formula  space group  system  theory  remark  result  measured
Ti4C2O  No. 12  (001) face, 9.2 Å thick film  BEEF-vdW  doubtful: it includes the strain energy of another functional's geometry  surface formation energy 2.22 J/m^2  -
ZnAl2O4  No. 63  -  PBEsol  -  density 5.003 g/cm³; nearest-neighbor distance averaged over all atoms 1.911 Å; lattice parameter a 2.785 Å; length of lattice vector b 9.206 Å; cell parameter along the c axis 9.493 Å; mean Zn–neighbor distance (6 nearest neighbors) 2.161 Å  ZnAl2O4 (gahnite, Fd-3m): density = 4.6 g/cm³ (single crystal)
PtPdNi6  No. 123  -  r2SCAN+rVV10  -  DOS within ~0.4 eV of EF 1.148 states/eV per atom; near-EF spin polarization -73.99 %; largest atomic spin magnetic moment 0.905 μB  -
NiPt  No. 156  (11-20) face, 5.3 Å thick film  HSE06  -  net magnetic moment μ 0.73 Bohr magnetons per atom  -
HfSnO4  No. 65  -  PBEsol+U  -  V/N 12.3 A^3/atom  -
Pb6Se5  No. 12  -  r2SCAN  -  lattice parameter a 7.424 Å; length of lattice vector b 12.85 Å; cell parameter along the c axis 7.474 Å  -
HfTaNiSi2  No. 12  -  HSE06  doubtful: it includes the strain energy of another functional's geometry  ΔEf -0.82 eV atom⁻¹  -
HfPd8Al2  No. 71  (001) face, 18.2 Å thick film  HSE06  -  vacuum work function 4.67 eV  -
WSnS2Se2  P-6m2  Pb substituting for Sn, 1 in 4  r2SCAN+D3(BJ)  -  energy of substitution 0.79 eV  -
Hf3Zr2S6Se4  No. 156  V_Hf[0] (next to 6 Se), 45-site supercell  SCAN+rVV10  doubtful: the moment doesn't fit the electron count, so bands are partly filled on this k-mesh  total spin magnetic moment of the cell 3.028 μB; largest atomic spin magnetic moment 0.335 μB  -
Y4Rh3Bi8  No. 115  Rh_Bi[0] (site 3 of 4), supercell size: 30 atoms, reference: pure elements  SevenNet-0 (machine-learned potential)  -  formation energy 1.31 eV  -
LaCe2Fe3Ge9  Fmm2  -  PET-OMat-S (machine-learned potential)  -  ΔEf -0.52 eV atom⁻¹  -
CoMnS3  No. 11  (100) face, 22.6 Å thick film  PBEsol  -  surface formation energy 0.80 J/m^2  -
Ge5Si  No. 157  Ga_Si, 1-in-6 replacement  HSE06  doubtful: it includes the strain energy of another functional's geometry  energy of substitution 0.27 eV  -
La5Pb3S  No. 193  H_i[0], supercell size: 36 atoms, reference: pure elements  HSE06  doubtful: it includes the strain energy of another functional's geometry  formation energy -0.36 eV  -
B$_{2}$F$_{8}$Sr  C2/m  Zn substitutional on B, substitution level 1/8  r2SCAN  -  calculated maximum bandgap in the neighbourhood of the Fermi energy 7.697 eV; calculated E_LUMO − E_HOMO 0.000 eV  -
Ti2V2GaS8  No. 44  Sn_Ti, 1-in-4 replacement  HSE06  doubtful: the run may have ended in a false, metastable or unconverged electronic or spin state  total spin magnetic moment of the cell 6 μB; largest atomic spin magnetic moment 2.037 μB  -
GaAl5As4Sb2  No. 3  Se_As (site 3 of 3), dopant: Se, 25%  r2SCAN  -  lattice parameter a 5.838 Å; length of lattice vector b 5.925 Å; cell parameter along the c axis 9.182 Å; avg. dopant–NN distance (4 neighbors) 2.548 Å; relative change in volume per atom 0.863 %  -
LiSr2AgO4  No. 123  Ag_Li[0], supercell size: 32 atoms, reference: pure elements  r2SCAN  -  formation energy 3.17 eV  -
SrYAuSe3  No. 11  -  optB88-vdW  doubtful: it includes the strain energy of another functional's geometry  ΔEf -1.56 eV atom⁻¹  -
K4Pt2Te3Se  Cm  -  PET-OMAD-S (machine-learned potential)  -  G_VRH 10.58 GPa; VRH-averaged elastic modulus E 27.71 GPa; highest Γ-point phonon frequency of the simulation cell 196.2 cm^-1; enthalpy of mixing ΔH_mix from the Immm end members K2PtTe2 and K2PtSe2 8.378 meV/atom; Voigt-Reuss-Hill Poisson ratio ν_VRH 0.310; isotropic aggregate VP 2.647 km s⁻¹  -
BaPd2Au  No. 166  (10-10) face, 8.0 Å thick film  optB88-vdW  -  DOS within ~0.2 eV of EF 0.466 states/eV per atom  -
RbK2SnSb3  Cm  (010) surface, 8.6 Å film  TASK  -  calculated direct band gap 0.330 eV  -
NbRh  Pmma  In substituting for Rh (site 1 of 2), 1 in 12  HSE06  -  DOS within ~0.4 eV of EF 0.657 states/eV per atom  -